Calculated properties

- PtF4(100) (Fdd2)/AlP(110) (F-43m) junction: r²SCAN+rVV10 with HSE06 band edges valence offset (film less substrate) -1.13 eV, conduction offset (film less substrate) -0.0909 eV